| Crystal | Case | Theory | Remark | Smallest bond length d(Mo–Mo) [angstrom] | max. Mo-Mo bond distance [angstrom] | Shortest Mo–C_ads bond distance [angstrom] | Maximum Mo–C bond distance to the adsorbate [angstrom] |
|---|---|---|---|---|---|---|---|
| bare Mo(110) surface | surface Mo atom (bonded to 10 Mo, and to 2 C of the adsorbate; level with the adsorbate-free surface's top heavy atom; one of 2 alike) beside the adsorbed product of the step W(CO)5* → W(CO)4* + CO* (earlier: W(CO)6 dissociates at its bond to CO), θ = 0.89 nm⁻² | r²SCAN+rVV10 | the product may have lower forms | 2.63 | 3.27 | 2.13 | 2.20 |